Computed values

| formula | symmetry | case | method | theoretical bandgap energy [eV] |
|---|---|---|---|---|
| Nb₁₀SnPb | C2/m | -2.25% uniaxial strain along [100], other dimensions held | HSEsol | 0.00 |
| Ba₂YAgO₄ | P4/mmm | - | HSE06 | 3.24 |